Ti6PtSb in Pm-3 by DFT (r2SCAN) => 5p orbital population per Sb atom (occupied states) 3.8, centre of gravity of the occupied Sb 5p states with respect to the Fermi energy -4.16 eV
RbBeSbTe3 in P21/m, monoclinic by r²SCAN+rVV10 => formation energy relative to the convex hull 35 meV atom⁻¹, crystal binding energy relative to isolated atoms 3.03 eV atom⁻¹, density ρ 4.83 g/cm3, heat of formation with spin-orbit effects included -0.513 eV atom⁻¹
MgRu2Si in Fm-3m, cubic by DFT (r2SCAN) => dip position in the reflection spectrum 570 nm, R at the reflectance dip 24 %
HfPtZn2 in Cmcm, orthorhombic by DFT (r2SCAN) => resistivity–mean free path product along the worst axis 25.4 ×10⁻¹⁶ Ω m²
Sr3Cu2Cd2P4 in P-3m1, trigonal by DFT (r2SCAN) => average volume per atom 22.1 Å3/atom
Cs4Y3NpTe8 in R-3m, rhombohedral by r²SCAN+rVV10 => mean Bader effective charge QB of Cs 0.75 e, mean Bader effective charge QB of Y 1.89 e, mean Bader effective charge QB of Np 1.68 e, mean Bader effective charge QB of Te -1.30 e
ZrCl2 in P-1, triclinic by r²SCAN+rVV10 => ⟨V_Bader⟩(Zr) 15.9 Å3, ⟨V_Bader⟩(Cl) 27.5 Å3
MnFePd4Ga2 in P4/mmm, tetragonal by DFT (r2SCAN) => resistivity–mean free path product along the worst axis 11.3 ×10⁻¹⁶ Ω m², spin polarization of the current 59 %
Nb3Cr8Al in P3m1, trigonal by DFT (r2SCAN) => shortest Cr–Cr bond length 2.37 Å, Nb–Cr nearest-neighbor distance 2.79 Å, Cr–Al nearest-neighbor distance 2.83 Å
ScCuZn3 in P21/m, monoclinic by DFT (r2SCAN) => ⟨V_Bader⟩(Sc) 11.8 Å3, ⟨V_Bader⟩(Cu) 15.1 Å3, ⟨V_Bader⟩(Zn) 16.4 Å3
CsTlPuCl6 in Cc, monoclinic by r²SCAN+U => Pu–Cl nearest-neighbor distance 2.59 Å, Tl–Cl nearest-neighbor distance 3.20 Å, Cs–Cl nearest-neighbor distance 3.58 Å
C13H9NO6 in P-1, triclinic by r²SCAN+rVV10 => electron effective mass 9.90 m0